DFT results

1. lead manganite [P4mm]: r2SCANh total magnetic moment per atom 0.60 μB per atom
2. Nb2IrZn2Ga [Cmcm]: r2SCAN total magnetic moment per atom 0.00 μB per atom
3. TiCu2BaSe4 [Ama2]: HSEsol calculated direct band gap 2.08 eV, ρ_calc 5.42 g/cm^3, energy above the lowest-energy combination of other phases -21 meV atom⁻¹
4. AlPtLa [P-6m2]: r2SCAN ρ_calc 8.53 g/cm^3, DOS at EF 0.683 per eV per atom
5. CrO(OH) [R3m]: PBEsol+U+V (U and V by linear response) maximum local magnetic moment (PBEsol+U+V) 2.47 μ_B
6. CrVS3 [P-31c]: r2SCAN (remark: the magnetic order is undecided) maximum magnetic moment on an individual atom 2.70 μ_B, magnetisation μ0M 0.40 T, energetic preference for ferromagnetism over the lowest-lying alternative ordering -11 meV per magnetic atom
7. CoCu4 [R-3m]: r2SCAN maximum magnetic moment on an individual atom 1.96 μ_B, magnetisation μ0M 0.37 T, absolute DOS spin polarization at EF 31 %, energetic preference for ferromagnetism over the lowest-lying alternative ordering 4 meV per magnetic atom
8. ZrY [Pm-3m]: PBE ρ_calc 5.53 g/cm^3, energy above the lowest-energy combination of other phases 294 meV atom⁻¹, E_coh 4.90 eV/atom, DOS at EF 2.18 per eV per atom
9. SnTiSb [Fddd]: r2SCAN formation energy per atom -0.33 eV/atom
10. V2CoNiO6 [P1]: r2SCAN+rVV10 ρ_calc 5.44 g/cm^3, E_coh 5.78 eV/atom
11. Os2ThSiC [Cmcm]: r2SCAN formation energy per atom -0.58 eV/atom
12. Mg2Al2SbSe5 [P-3m1]: r2SCAN+rVV10 (remark: the crystal is unstable) reaction energy for loss of selenium as a solid 1.18 eV/atom
13. Ba5PHF8 [P4mm]: r2SCAN+rVV10 total magnetic moment per atom 0.00 μB per atom
14. IrSeI [P63mc]: r2SCAN+rVV10 total magnetic moment per atom 0.00 μB per atom
15. Cr2KF6 [I-4m2]: r2SCAN+U mean atomic volume 14.3 Å3/atom
16. NbCuK2S4 [Fddd]: r2SCAN ρ_calc 2.85 g/cm^3, energy above the lowest-energy combination of other phases 7 meV atom⁻¹, E_coh 4.21 eV/atom
17. GdReO4Br2 [I-4m2]: r2SCAN ρ_calc 5.13 g/cm^3, E_coh 5.35 eV/atom
18. YRbS4 [P4/nbm]: r2SCAN+rVV10 formation energy per atom -1.46 eV/atom
19. Cu3KS3 [P-6m2]: r2SCAN mean atomic volume 19.0 Å3/atom
20. MnNiO2 [R-3m]: r2SCAN ρ_calc 6.18 g/cm^3, energy above the lowest-energy combination of other phases 74 meV atom⁻¹, E_coh 4.93 eV/atom
21. ullmannite-type PdSbTe: r2SCAN+rVV10 formation energy per atom -0.38 eV/atom
22. BC3 [R-3m]: r2SCAN+rVV10 calculated E_gap 0.06 eV
23. YLiSiSe4 [Pnma]: r2SCAN+rVV10 ρ_calc 4.17 g/cm^3, energy above the lowest-energy combination of other phases 36 meV atom⁻¹, E_coh 4.39 eV/atom
24. Ir2Rh3La2B4 [Fmmm]: r2SCAN formation energy per atom -0.80 eV/atom
25. NdBO3 [Pnma]: PBE ρ_calc 5.60 g/cm^3, energy above the lowest-energy combination of other phases 8 meV atom⁻¹
26. LiAlH4 [I41/a]: PBE ρ_calc 1.17 g/cm^3, energy above the lowest-energy combination of other phases 22 meV atom⁻¹, E_coh 2.49 eV/atom; vs measured: LiAlH4 (P21/c): cohesive energy 1472.7 kJ/mol (standard enthalpy of atomisation at 298 K); LiAlH4 (phase not stated): density 0.917 g/cm³ (298 K, monoclinic)
27. KI [Cmcm]: PBE formation energy per atom -1.45 eV/atom; vs measured: KI (Fm-3m): formation enthalpy -327 kJ/mol
28. iron(II) chloride [C2/m]: r2SCAN+U formation energy per atom -1.21 eV/atom; vs measured: FeCl2 (lawrencite, R-3m): formation enthalpy -341.8 kJ/mol (298 K)
29. Ni11Sr4O25 [P-1]: r2SCAN+rVV10 ρ_calc 5.08 g/cm^3, energy above the lowest-energy combination of other phases 49 meV atom⁻¹, E_coh 4.78 eV/atom, DOS at EF 0.18 per eV per atom
30. silicon: r2SCAN modulus of elasticity in shear 68.5 GPa, Young's modulus 166 GPa; vs measured: shear modulus 64 GPa (300 K), Young's modulus 179 GPa (diamond cubic, 298 K)
31. PdMnTl2F6 [P4/mmm]: r2SCAN+U fit to orders mean-field Néel temperature T_N from energy mapping 1054 K
32. FeNaIO6 [P312]: r2SCAN formation energy per atom -0.99 eV/atom